Simulation summary

We ran DFT (r2SCAN) on tetragonal Ca2ScNi7P3 (calcium scandium nickel phosphide) (space group I-4m2) and found that its theoretical band gap is 0.00 eV.

We ran DFT (r2SCAN) on monoclinic Bi3SbTe6 (space group P21/m) and found that its density is 6.78 g/cm³, its energy above competing phases is 37 meV/atom and its cohesive energy is 2.50 eV/atom.